| crystal | symmetry | case | functional | average nearest-neighbor distance [angstrom] | slab thickness d between the centres of the outermost atoms [angstrom] | minimum distance between any two atoms [angstrom] |
|---|---|---|---|---|---|---|
| D023 ZrAl3 | I4/mmm | (100) surface, 10.0 Å film | DFT-PBE | 2.836 | 8.390 | 2.798 |